Calculated properties

- ZnNi(CN)₄ [#132]: r²SCAN ΔE_f 0.2 eV per atom
- KSnF₃ [#2]: HSE computed electronic band gap 4.3 eV
- LiSr₂GeN₂ [#11]: r²SCAN+rVV10 degree of current spin polarization (negative when minority-spin dominated) 0.0 %, v_F 7.75 10⁵ m/s, lowest Drude plasma frequency in any crystal direction 0.44 eV, resistivity scaling figure of merit ρ_0 × λ 54.1 10⁻¹⁶ Ω m², resistivity × electron MFP, best axis 18.6 10⁻¹⁶ Ω m², plasma frequency maximized over polarization directions 4.52 eV
- Ra₂SrCl₆ [#174]: r²SCAN+rVV10 net magnetization 0.0 μ_B/atom
- Mo₂MnRh₃ [#123]: r²SCAN cell volume per atom 14 Å3/atom
- NaP₅ [#11]: r²SCAN, of the electrons alone, at long wavelengths Δn 1.087, RI 2.930
- Na₂MgSiO₄ [#33]: r²SCAN mass per unit volume 2.67 g cm⁻³, E_compound − E_competing phases -7 meV per atom, cohesive energy per atom 5.15 eV per atom
- ReAlSi [#129], gap: HSE06, wavelength: 589, thickness: 500: an independent-particle absorption spectrum (r²SCAN, shifted to HSE06's gap) computed absorption onset offset E_onset − E_g 0.64 eV, spread in the absorption edge across light polarizations 0.37 eV, absorption coefficient at 589 nm 7.84 per μm, photovoltaic efficiency limit for an absorber thickness of 500 nm 15.3 %, real refractive index (589 nm) 4.41, optical anisotropy Δn (589 nm) 0.563
- SrNi₄Ge₄ [#87]: r²SCAN ΔE_f -0.3 eV per atom
- Rb4Cd5O7 [C2/c], temperature: 300: Boltzmann equation in PET-MAD, on a structure that the potential relaxed and DFT didn't average lattice thermal conductivity at 300 K from the Boltzmann transport equation with a machine-learned potential 0.88 W/(m·K), average isotopically pure lattice thermal conductivity at 300 K (BTE, machine-learning potential) 0.88 W/(m·K), average fractional linewidth Γ/ω at T = 300 K from the phonon BTE with an ML potential 5.1 %, off-diagonal fraction κ_OD/κ_L at 300 K (phonon Boltzmann transport, MLFF) 40 %, proportion of heat-carrying phonon scattering due to 4-phonon interactions at 300 K (Peierls-Boltzmann equation, machine-learning force field) 11 %, mean free path above which phonons carry half of the heat at 300 K (Boltzmann transport, machine-learned potential) 3.7 nm
- alpha-NaVO₃: a symmetry test for piezoelectricity magnitude of d_33 along [001] 0.0 pC/N, maximum electromechanical coupling coefficient k_t² 0.0 %, highest longitudinal piezoelectric charge constant 0.0 pC/N, maximum longitudinal piezoelectric constant e_33 0.00 C m⁻², largest thin-film transverse piezoelectric coefficient e31,f 0.00 C m⁻², maximum longitudinal piezoelectric voltage coefficient 0 mV m/N
- NH₄In₂I₃ [#156]: r²SCAN cell volume per atom 23 Å3/atom